AgCo5Ti4(110) slab in P4/mmm, thickness t = 6.3 Å | GGA-PBEsol | specific surface energy 2.11 J m-2
wolframite nickel(II) tungstate(110) slab, thickness t = 3.5 Å | GGA-PBEsol (remark: not the ground state) | specific surface energy 0.81 J m-2
GeNb2SiSb2 in P-4m2, neutral Ge interstitial, 24-atom cell | GGA-PBEsol | density of states N(E) averaged over approximately EF ± 0.4 eV 0.409 states/eV per atom
Cl4OOsTl in C2/m, two-dimensional crystal, 2-layer stack | r2SCAN+rVV10 | mean nearest-neighbour (NN) spacing 2.311 Å | z_max − z_min of the atomic positions 8.942 Å | average spacing between adjacent layers 5.635 Å
Al4MnNi2 in R-3m, neutral nickel-site vacancy, calculated in a cell of 28 atoms | r²SCAN | density of states N(E) averaged over approximately EF ± 0.4 eV 0.393 states/eV per atom | spin polarization near the Fermi level -18.34 % | M_tot per cell 12.43 μB | highest spin magnetic moment among all atomic sites 3.379 μB
Hf2La4O12Ti in R-3 | r²SCAN (remark: doubtful) | electron band mass 2.95 m_0
C2Hf2NTa in P3m1 | GGA-PBEsol | formation energy from the elements -1.16 eV per atom
A15 Cr3Ge, cobalt-on-germanium substitution, substitution level 1/8 | GGA-PBEsol | density of states N(E) averaged over approximately EF ± 0.4 eV 0.807 states/eV per atom
LaNRh2Si2(100) slab in I4/mmm, thickness t = 8.0 Å | r²SCAN | work function φ 3.97 eV
Pb3SeSnTe3 in R3m | r2SCAN-L (remark: doubtful: the cell may not be fully relaxed) | calculated widest band gap in the vicinity of the Fermi level 0.746 eV | calculated energy gap between occupied and unoccupied states 0.746 eV
Pd13Sn2(001) slab in P-1, thickness t = 15.4 Å | r²SCAN | density of states N(E) averaged over approximately EF ± 0.2 eV 0.966 states/eV per atom
Cl2F2RbSc in P4/mmm, neutral chlorine-site vacancy, pure-element reservoirs, 24-atom supercell | GGA-PBEsol | formation energy E_f 4.34 eV